With r2SCAN+U, we obtain for FeZnLiF6 in P42nm a total magnetic moment per atom of 0.00 μB/atom.
With r2SCAN+U+rVV10, we obtain for TiCl3 in Fddd a maximum altermagnetic splitting ΔE_max of 0.08 eV, an average altermagnetic spin splitting of 0.024 eV and an E(lowest non-altermagnetic order) − E(lowest altermagnetic order) of 0.4 meV per magnetic atom.
With HSEsol, we obtain for Cs2CuInBr6 in I4/mmm a calculated minimum vertical gap between the valence and conduction bands of 1.71 eV, a theoretical density of 4.88 g/cm³ and an energy relative to the most stable decomposition products of 40 meV/atom.
With r2SCAN+rVV10, we obtain for NbAgCs2Se4 in Fddd a compression modulus of 18 GPa.
Calculations on CrBaF5 in C2/c with r2SCAN+rVV10 yield a total magnetic moment per atom of 0.00 μB/atom.
Calculations on In7Pt2U in I4/mmm with DFT (r2SCAN) yield a shear modulus G of 44 GPa and a Young's modulus of 114 GPa.
With DFT (r2SCAN), we obtain for NaCaAu in F-43m an E_form of -0.43 eV/atom.
With DFT (r2SCAN), we obtain for UAs in R-3m an exothermicity of the reaction with ice of 1.87 eV per molecule.